{"compound": "Cu(100) with subsurface interstitial Cl", "system": "1.7 Cl atoms/nm², lowest-energy site 2.15–4.3 Å below the surface", "method": "rev-vdW-DF2", "remark": "metastable, as a structure with a displaced host atom lies over 1 eV lower", "lowest of the three vibrational frequencies of Cl (host atoms fixed) [1/cm]": 257, "second lowest of the three Cl normal-mode frequencies in a rigid host [1/cm]": 259, "Cl vib. freq. (fixed host, max. of 3 modes) [1/cm]": 310}
{"compound": "transition state for diffusion of Cl into the Al-terminated γ-TiAl(110) surface", "system": "indices of the four-atom cell, 1.5 Cl atoms/nm², between its most stable site up to 2.15 Å deep and that 2.15 to 5 Å deep", "method": "rev-vdW-DF2", "remark": "the saddle leads to a state with a displaced host atom", "Cl vibrational frequency (lower of two transverse modes, frozen lattice) [1/cm]": 170, "Cl local vibrational mode (LVM) frequency, higher of two normal to the migration path, host frozen [1/cm]": 390}
{"compound": "an extra Cl atom in amorphous Ti42C17N41", "system": "in one cell, at the most stable site, with nearby atoms Ti 2.38, Ti 2.42, N 2.64, Ti 2.98 Å away", "method": "r2SCAN", "remark": "a learned potential made the glass", "lowest of the three Cl vibrational frequencies with host atoms fixed [1/cm]": 165, "middle of the three Cl normal-mode frequencies in a rigid host [1/cm]": 227, "ω_max of the three Cl vibrational modes in the frozen-host approximation [1/cm]": 315}